Calculated properties

Ca3Ni8In (space group R3m), neutral Ni vacancy (site 3 of 4), 36-atom cell, from the pure elements | MACE-MPA-0 (machine-learned potential) | defect formation enthalpy ΔHf: 1.26 eV
FrTl2In (space group P21/m, no. 11), neutral In vacancy, 32-atom host supercell | PBEsol | average DOS within approximately ±0.4 eV of the Fermi level: 0.511 states/eV per atom
Nb3V (space group Fm-3m, no. 225), (110)-oriented surface, slab thickness = 4.5 Å | r²SCAN | surface energy γ: 2.24 J/m²
InAlSb2 (space group R3m), (11-20) surface, 9.0 Å film | r²SCAN | mean nearest-neighbour distance: 2.707 Å | geometric slab thickness excluding atomic radii: 7.644 Å | shortest interatomic distance: 2.659 Å